DFT results

[PET-OMat-S (machine-learned potential)] Sc6Sb2As3Te in C2/m, neutral Sc interstitial, 36-atom cell, from the pure elements: energy of formation = 2.87 eV
[r2SCAN meta-GGA] CdSn4Te5 in I4/mmm, (110) surface plane, t_film = 9.4 Å: ionization potential = 4.08 eV
[PBEsol+D3(BJ)] Al2As3B in Imm2, (100) surface plane, t_film = 11.2 Å: theoretical direct band gap = 0.970 eV
[HSE06 hybrid DFT] L12 Pd3Sn, point defect Ca_Pd, 1 out of 24: theoretical HOMO-LUMO gap = 0.000 eV
[optPBE-vdW] BiLa3NP in P2_1/m, (010) surface plane, t_film = 4.3 Å: ionization potential = 3.31 eV
[vdW-DF3-opt2] S6Sc5 in C2/m, (010) surface plane, t_film = 5.4 Å (remark: doubtful: it includes the strain energy of another functional's geometry): specific surface energy = 1.71 J/m2
[r2SCAN meta-GGA] Ag4AlCu3 in P3m1, point defect Zn_Al, 1 out of 4: lattice parameter along the a axis = 2.807 Å, lattice constant c = 17.58 Å, mean distance between the dopant and its 12 nearest neighbours = 2.799 Å, volumetric strain based on volume per atom = -0.301 %
[optB88-vdW] NbO6RuSr2 in Fm-3m: DOS near EF (about ±0.4 eV) = 0.374 states/eV per atom, spin polarisation near the Fermi level = -31.31 %, maximum spin magnetic moment on a single atom = 0.613 μB
[DFT (PBEsol)] beta-CCuNS in P6_3mc, point defect Bi_Cu, 1 out of 8 (remark: doubtful): volumetric strain based on volume per atom = 2.817 %
[r2SCAN+rVV10] Co3FeNi8 in P-31m: DOS near EF (about ±0.4 eV) = 0.918 states/eV per atom, spin polarisation near the Fermi level = -69.12 %, maximum spin magnetic moment on a single atom = 3.091 μB
[r2SCAN meta-GGA] C2N2TaTi3 in R-3m, (11-20) surface plane, t_film = 6.1 Å: mean NN distance = 2.024 Å, film thickness (nucleus to nucleus) = 4.678 Å, minimum atomic pair distance r_min = 1.974 Å
[rev-vdW-DF2] Br6InTlZr in R3: heat of formation = -1.40 eV/atom
[HSE06 hybrid DFT] AsB4P2Sb in R3m: theoretical band gap = 0.94 eV
[DFT (PBEsol)] PuSb2 in Cmce, (110) surface plane, t_film = 6.5 Å: mean NN distance = 3.006 Å, film thickness (nucleus to nucleus) = 4.288 Å, minimum atomic pair distance r_min = 2.855 Å
[TM] Hf3S2Se6Zr in P1: theoretical width of the largest electronic gap close to EF = 0.590 eV, theoretical HOMO-LUMO gap = 0.590 eV
[optPBE-vdW] Ni2CuAl in Pmmm: bulk modulus B = 157 GPa